Simulation summary

Task: estimate the PBEsol result for In4GaP5 (R3m, rhombohedral).
Answer: hole mass (harmonic mean over directions) 0.130 m_e, shear modulus (Hill average) 34.54 GPa, Young's modulus (Hill average) 88.81 GPa, elastic constant C11 120.5 GPa and elastic constant C12 45.14 GPa

Task: estimate the PBE result for RhCoAl2 (110) (P4/mmm, tetragonal) (6.2 Å thick film).
Answer: mean distance to the nearest neighbour 2.487 Å, distance between the film's outermost nuclei 4.252 Å and shortest distance between two atoms 2.414 Å